Simulation summary

ωB97M-V without VV10//ωB97X-D3(BJ) gives gaseous HfCp(NMe2)3 (name: (cyclopentadienyl)tris(dimethylamido)hafnium) (remark: not checked against measurements) an isotropic static electronic polarizability of 29.2 Å^3. ωB97M-V without VV10//ωB97X-D3(BJ) gives gaseous AuBr3 (name: gold tribromide) (remark: not checked against measurements) an isotropic static electronic polarizability of 17.1 Å^3.